adsorbate-free Co(0001) surface, ordered monolayer of the carboxylic acid C13H23F3O2 (R-COOH → RCOO* + ½ H2, R = 12,12,12-trifluorododecyl), 3.81 molecules/nm², 1 per cell
functional: optB88-vdW on rev-vdW-DF2 geometries
remark: not checked against measurements; uncertain by about 0.2 μB
change in the ferromagnetic slab's spin moment on coating: -0.1 μB per molecule

adsorbate-free Ni(111) surface, ordered monolayer of the alcohol C10H5F17O (R-OH → RO* + ½ H2, R = 1H,1H,2H,2H-perfluorodecyl), 2.75 molecules/nm², 1 per cell
functional: rev-vdW-DF2
remark: not checked against measurements; uncertain by about 0.2 μB
change in the ferromagnetic slab's spin moment on coating: 0.1 μB per molecule